DFT results

crystal  space group  case  method  lowest plasmon resonance energy (max-conductivity or avg. polarization) [eV]
Ca3SbF4  P4/mmm  -  r2SCAN+rVV10, for the best-conducting or the mean polarisation  2.48
SrIn3  Pm-3m  wavelength: 532, thickness: 10  PBEsol, for the best-conducting or the mean polarisation  11.12